Computed values

the aqueous conversion of [Ta(HPO4)(H2PO4)(OH)3]⁻ (distorted octahedral, singlet, ligand bound by 3 phosphoryl O, protonated at phosphoryl O ×3) to [Ta(H2PO4)2(OH)4]⁻ (octahedral, singlet, ligand bound by 2 phosphoryl O, protonated at phosphoryl O ×4), balanced by liquid water; ligand, in any protonation state: phosphate | r²SCAN-D4/SMD//B3LYP-D4 with no outer waters (remark: not checked against measurements) | standard Gibbs energy change at 25 °C 9.5 kJ/mol
AlN (aluminum nitride), boron–vacancy complex (BAl–VAl), charge 0, C1 symmetry, atom: the defect's B, with 4 N as neighbours | r2SCAN meta-GGA (remark: the ground state's spin is unsure) | largest eigenvalue of the on-site force-constant matrix (all other atoms held fixed) 20.1 eV/Å² | on-site IFC (intermediate axis, other atoms fixed) 16.0 eV/Å² | on-site force constant along the softest direction (all other atoms fixed) 12.9 eV/Å²
In-Zn-O in the amorphous phase (In:Zn at. ratio 5:1), O atom (bonded to 4 In; 2.79 Å from the defect) at an O vacancy holding one H (charge +1; as H on metal; the missing O was bonded to 2 In and 1 Zn; nearest metals Zn at 1.9 Å, In at 2.2 Å, In at 2.5 Å, Zn at 3.2 Å and In at 3.2 Å) | LAK on r²SCAN geometries (remark: such values missed their lab check; a learned potential made the glass; the sign means little, as η is near 1) | C_Q(¹⁷O) 3.33 MHz
intermediate of the gas-phase ligand exchange Hf(N(CH3)2)4 + BCl3 → Hf(N(CH3)2)3Cl + BCl2N(CH3)2, S = 0, new bonds formed and old bonds not yet broken | PBE0-D3(BJ)//ωB97X-D3(BJ) (remark: not checked against measurements) | ΔH_298 with respect to the isolated reactants -192.1 kJ/mol
third intermediate in the aqueous oxidation of the Ge-Ge bond of Ge(OH)3-GeH3 (a cluster model of germanium) by peracetic acid with HF, 3 further explicit waters, etchant at 1 mol/L, its parts already together, multistep oxidation; at this point: adduct | ωB97M-V/SMD//B3LYP-D4 | WBI(Ge–Ge_leaving) 0.89 | q_IAO(central Ge) 1.33 e | leaving-germanium IAO charge 0.28 e | WBI(Ge–F, new bond) 0.50
luzonite Ga3AlAs4 (space group P-43m), substitutional gadolinium on the gallium site (GdGa), ordered compound, μ_i set to the pure elements | r²SCAN with HSE06 band edges (remark: the guest's 4f shell is frozen; not checked against measurements) | E_form (E_F at midgap) -0.36 eV | q minimizing the formation energy E_f(q) at E_F = E_g/2 above the VBM 0.00 e
on-surface decomposition of Al(N(CH3)2)3Cl* to Al(N(CH3)2)3* and Cl* on Al/Cu-terminated η2-CuAl(001) (b < c < a convention) | r²SCAN+rVV10//rev-vdW-DF2 (remark: the same calculation in rev-vdW-DF2 missed its lab check) | transition-state energy relative to the adsorbed reactant 1.29 eV
amorphous Ga-Zn oxide (Ga:Zn = 1:1), O atom (bonded to 1 Ga and 3 Zn; 3.01 Å from the defect) at an O vacancy (charge +2; the missing O was bonded to 2 Ga and 2 Zn; nearest metals Ga at 1.8 Å, Ga at 2.0 Å, Zn at 2.1 Å, Zn at 2.6 Å and Zn at 3.4 Å) | r2SCAN meta-GGA (remark: such values missed their lab check; a learned potential made the glass) | C_Q(¹⁷O) 2.86 MHz | quadrupolar asymmetry 0.78
surface reaction CH3CH2CH2CH3_ads → CH3CH2CH2CH2_ads + H_ads on C54-type TiSi2(131) terminated by both Si and Ti atoms (axis convention a < b < c) | optB88-vdW//rev-vdW-DF2 (remark: not checked against measurements) | ΔE of reaction with adsorbates at infinite separation 0.23 eV
α-quartz SiO2 (space group P3221), Al on Si's site next to Zr on Si's site, charge 0, C1 symmetry, local vibrational mode: the only one, mostly of atoms other than the defect's Al, in a phonon gap | PBEsol at r²SCAN's lattice (remark: its lab check passed, but had no case like this) | harm. freq. 984 cm⁻¹
single indium adatom at the B-type step edge, with its triangular microfacet, on aluminum (111) | DFT (PBEsol) | energy at the lower step edge relative to the terrace -0.505 eV
a free-standing (111) film of 5 cation layers cut from non-polar orthorhombic (Pbcn) Hf0.5Zr0.5O2, indexed on a 4.9 × 5.7 × 5.2 Å cell, Hf and Zr in alternate planes, in-plane lattice relaxed, with areas as cut, bare | r²SCAN+rVV10 (remark: not checked against measurements; the film left that phase as it relaxed, and what it became depends on the search) | mean cation–O bond length for 3-coordinate O at the surface 2.13 Å | ⟨q_Bader⟩ of surface O_3c -1.32 e | mean cation–O bond length for 4-coordinate O at the surface 2.17 Å | ⟨q_Bader⟩ of surface O_4c -1.35 e
bare Cu(110), ordered monolayer of the carboxylic acid C19H38O2 (R-COOH → RCOO* + ½ H2, R = octadecyl), 5.58 molecules per nm², 1 per cell | r²SCAN+rVV10 on rev-vdW-DF2 geometries (remark: this kind of calculation missed its lab check; such changes were mostly too negative; a thicker slab binds a little more weakly) | Φ_coated − Φ_uncoated -0.07 eV
2nd intermediate of water cleaving the Si–N bond of SiF3–N(SiH3)2 (cluster model, silicon nitride) in aqueous solution, 6 further explicit waters, in pure water, associative path; at this point: adduct | ωB97M-V/SMD//B3LYP-D4 | Wiberg bond order (WBO) of the silicon–nitrogen bond to the leaving group 0.72 | q_IAO(central Si) 1.94 e | leaving-nitrogen IAO charge -1.33 e | WBI(Si–O, new bond) 0.71
Ru(CH2CHCHCH2)(CO)3 adsorbed on Ru(0001) with a precoverage of 1.9 CH2CHCHCH2 nm⁻², surface cell area 1.59 nm² | r²SCAN+rVV10//rev-vdW-DF2 (remark: the same calculation in rev-vdW-DF2 missed its lab check on clean surfaces; a ligand is bound by another atom than usual) | ΔE_ads (negative for stable adsorption) -4.59 eV | ΔE_ads relative to the clean surface (positive = weaker adsorption) 0.29 eV
anatase TiO2 with 3 B for Ti and 1 interstitial B in 16 formula units, lowest arrangement found, stress-free, space group P1, the ideal anatase cell's axes a ≤ b, single domain at 0 K and fixed strain | DFT-LDA (remark: the same calculation in r2SCAN+rVV10 missed its lab check) | differential permittivity along a averaged over fields from −1 to +1 MV/cm 31.4 | induced dipole moment per unit volume along a at 1 MV/cm (stiffer bias polarity) 2.67 μC/cm2 | volumetric energy density on charging to 1 MV cm⁻¹ in the dielectrically stiffer sense along a 1.33 J/cm³ | induced polarization along the a axis at 1 MV/cm for the softer field polarity 2.72 μC/cm2 | stored energy density ∫E dP from 0 to 1 MV/cm along a, in the softer sense 1.36 J/cm³
ScAl7N8 (space group Cm), substitutional strontium on the scandium site (SrSc), ordered compound, μ_i set to the pure elements | r²SCAN with HSE06 band edges (remark: not converged with the cell's size; not checked against measurements) | E_form (E_F at midgap) 5.30 eV | q minimizing the formation energy E_f(q) at E_F = E_g/2 above the VBM -1 e
an extra Mn atom in organosilicate glass (SiCOH) with one methyl group to each Si, charge +1, Fermi level at mid-gap, mean over cells' lowest sites | r2SCAN meta-GGA (remark: not checked against measurements; the glass is a bond-switching model) | heat of solution relative to bulk Mn 2.40 eV | insertion energy relative to an isolated Mn atom -0.83 eV
a-InGaZnO4 obtained at a quenching rate of 270 K ps⁻¹, O atom (neighbours Ga at 1.84 Å (which has 4 O), Zn at 1.86 Å (4 O), Zn at 1.94 Å (4 O); 2.43 Å from the defect) at an O vacancy with one H 2.1 Å away (charge -1; as H on metal; the missing O was bonded to 1 Ga and 3 Zn; the metals nearest to the vacant site are Ga at 1.7 Å, Zn at 1.8 Å, Zn at 2.0 Å, Zn at 2.6 Å and Zn at 2.7 Å) | r2SCAN meta-GGA (remark: such values missed their lab check; a learned potential made the glass; it may ionize in a larger cell; metals trap two of the electrons, and in HSE06 such forms are almost never as stable as charge +1; includes a lasting rearrangement of the glass) | C_Q(¹⁷O) 5.04 MHz | quadrupolar asymmetry 0.46
one rhodium atom incorporated on the titanium sublattice of Ti5Si3 at 1.1 Å below the Si/Ti-terminated (0001) face | rev-vdW-DF2 (remark: this method missed its lab check on pure metals) | Rh-for-Ti substitution energy vs. solid rhodium and titanium -0.28 eV | energy of segregation from the corresponding site 3.8 Å deep to this site (negative if favorable) -0.08 eV
bare Si(100), with buckled dimers (p(2×2)), Ru atom (in O4Ru; bonded to 4 O) of reacted RuO4 (inserted into a surface Si-Si bond), coverage 0.85 per nm² | PBEsol ΔSCF on r²SCAN+rVV10 geometries (remark: its lab check passed, but had no case like this; its calibration, in a metal, may not carry over; other products may be lower; less sure, as electrons probably drifted into a level that the hole pulls down; about the mean of a spin-split line; less sure for a transition metal in a compound) | Ru 3d5/2 BE (vs. E_vac of the adsorbate-free surface, one-point calibration to experiment) 285.42 eV
thermal ALD MoSi2 from Mo(C6H6)2 + SiH4 + H2 (in that order) on Mo/Si-terminated tetragonal MoSi2(110), doses: 10 Pa for 2 s then 100 Pa for 10 s then 100 Pa for 10 s, with 5 s purges | a mean-field microkinetic model on r²SCAN+rVV10//rev-vdW-DF2 (worse than guessing on published processes) (remark: this model missed its lab check; the model has no sink for the precursor's carbon, so any that stays limits growth) | minimum ALD-window substrate temperature (50–400 °C scanned) 250 °C
Si-N bond-breaking reaction in wet etching of silicon nitride by aqueous F⁻ (cluster model Si(NH2)3-NH2), microsolvated by 4 extra waters, 1 mol/L etchant, associative route | ωB97M-V/C-PCM//B3LYP-D4 (remark: this method missed its lab check) | G_rel of the reactant complex (RC) at 25 °C, with the infinitely separated reactants set to zero 33.5 kJ/mol | ΔG of TS1 for Si-F bond formation at 25 °C with respect to the separate reactants 61.3 kJ/mol | ΔG of the first intermediate (adduct) vs. separated reactants at 25 °C 50.8 kJ/mol | Gibbs energy ΔG of transition state 2 (transfer of hydrogen) relative to the infinitely separated reactants at 25 °C 57.4 kJ/mol | Gibbs free energy change from the separated reactants to the second intermediate, an adduct, at 25 °C 37.6 kJ/mol | relative Gibbs energy of intermediate 3 (adduct, 25 °C, separated reactants = 0) 38.3 kJ/mol
amorphous Ga-Zn oxide (Ga:Zn = 2:1), Zn atom (bonded to 4 O; 3.82 Å from the defect) at interstitial H (charge -1; as a hydroxyl; nearest metals Ga at 2.3 Å, Zn at 2.4 Å, Ga at 2.5 Å, Ga at 2.5 Å and Zn at 2.7 Å) | r2SCAN meta-GGA (remark: not checked against measurements; a learned potential made the glass; metals trap two of the electrons; includes a lasting rearrangement of the glass; without the cell's charged background, about 0.2 eV higher per unit of positive charge; with the core hole its sign may differ) | ΔE_B(Zn 1s, initial state) with respect to the pristine-film Zn average 0.98 eV | initial-state Zn 1s core-level binding energy shift relative to the same atom in the defect-free structure 0.56 eV
clean Ta(110), C atom (in C2H5Ga; bonded to 3 H and C) of reacted GaEt3 (split into C2H5Ga (on Ta), C2H5 (on Ta), C2H4 (on Ta) and H (on Ta)), coverage = 0.81/nm2 | r²SCAN ΔSCF on r²SCAN+rVV10 geometries (remark: its lab check passed, but had no case like this; other products may be lower; the hole is probably overscreened in this small cell; a charge-transfer final state, so the main line may lie higher) | C 1s BE (vs. E_F, one-point calibration to experiment) 284.87 eV
SiO2 on the {0001} faces of 4H-SiC, C atom (bonded to 4 Si at 1.77 to 1.87 Å; 2.8 Å from the defect's centre; 1.6 Å into the 4H-SiC from the interface at the Si face (0001) of 4H-SiC) at interstitial H (charge +1; 1.1 Å into the amorphous SiO2 from the interface at the Si face (0001) of 4H-SiC) in a stack | PBEsol ΔSCF on HSE06 geometries (remark: atoms' shifts narrowly missed their lab check; one small model of the interface) | C 1s core-level shift (CLS) referenced to the average binding energy inside the 4H-SiC with the defect absent 0.21 eV | initial-state part of ΔE_B(C 1s) w.r.t. the mean E_B of interior sites in 4H-SiC with the defect absent 0.14 eV | total minus initial-state C 1s core-level shift, both referenced to the mean line inside defect-free 4H-SiC 0.07 eV
4H-silicon carbide (space group P63mc), magnesium–fluorine complex (Mg_Si–F_i), 4H structure, spin-1 center with net charge +1, k site of the Si sublattice, roughly Cs symmetry | r²SCAN on HSE06 geometries (remark: such values missed their lab check; not corrected for spin contamination; D's sign means little) | spin-spin contribution to the zero-field splitting D -1576 MHz | magnitude of the zero-field splitting parameter E (spin-spin contribution only) 508 MHz
glassy LaAlO3, reaction La-O + H2 → La-H + H-O of one molecule with one La-O bond, one La–O bond (2.4 Å, chosen for a low saddle-point energy), La under attack 7-fold coordinated by O, leaving O shared by 1 Al and 2 La at 102° and 125° to the bond | PBE0-D3(BJ) on r²SCAN+rVV10 geometries (remark: not checked against measurements; a learned potential made the glass; the search is unsure in glasses with a metal) | ΔE(free molecule + empty glass → pre-reaction complex) 0.20 eV
rutile germanium dioxide, niobium–vacancy complex (NbGe–VGe), most stable configuration on the diffusion path | HSE06 hybrid DFT (remark: a rival form or path lies close; not checked against measurements) | charge-state -3 relaxation volume, Fermi level pinned to the valence band edge 15.2 Å^3 | relaxation volume of the defect with charge -3, electron chemical potential at the CBM -10.1 Å^3
glassy Y2Si2O7, reaction Y-O + NH3 → Y-NH2 + H-O of one molecule with one Y-O bond, at one 2.26 Å bond picked for a low transition state and for a low product, with the attacked Y bonded to 8 O, and the leaving O to 1 Si and 2 Y at angles of 98° and 141° to the bond, in the product | r²SCAN+rVV10 (remark: a learned potential made the glass; other bonds change too; the attacked bond doesn't fully break) | Bader charge on the attacked Y atom 2.29 e | q_Bader(leaving O) -1.52 e | Bader charge on the N atom of the molecule -1.52 e | transferred-H Bader charge 0.69 e
H-covered diamond(111), neutral As atom on C's site, 0.88 nm² cell | HSE06-D3(BJ)//r²SCAN+rVV10 (remark: r2SCAN+rVV10 missed its lab check; a carrier lies partly on the slab's underside; its electronic state is in doubt) | segregation energy from layer 8 to the first subsurface layer (negative if favourable) -1.59 eV | ΔE_seg from layer 8 to layer 3 (negative values favour segregation) -0.59 eV | energy of segregation from the 8th to the 4th atomic layer (negative when favoured) -0.15 eV | segregation energy from the eighth atomic layer to the top atomic layer, with that site's H gone to the gas as ½ H2 (negative if favourable) -5.75 eV
reaction Pt(CH3)2(cod)(g) → Pt(s) + 11/2 C(s) + 9/2 CH4(g), cod: 1,5-cyclooctadiene | optB88-vdW//rev-vdW-DF2 (remark: this method missed its lab check, putting depositions too far uphill) | ΔE_el for the reaction -4.57 eV | reaction free energy at 200 °C with each gas at 1 bar -7.03 eV | reaction free energy at 300 °C with each gas at 1 bar -7.49 eV | reaction free energy at 400 °C with each gas at 1 bar -7.93 eV